{"formula": "cubic diamond (carbon)", "case": "Cl_C defect, total magnetic moment 3 μB for q = 0 and 2 μB for q = -1", "xc": "HSE06 hybrid DFT", "remark": "the spin is unsure; such barriers missed their lab check, and real ones can be far lower", "ΔE_b for e⁻ capture (Marcus), initial charge state 0 [eV]": 0.42}